We ran r2SCAN on fcc Ir(111) with a H coverage of 7.8 atoms/nm², randomly deposited and annealed (averaged over 2 independent structures, in-plane cell area 102 Å²) and found that its mean Ir-H bond length between added atoms and the substrate is 1.77 Å.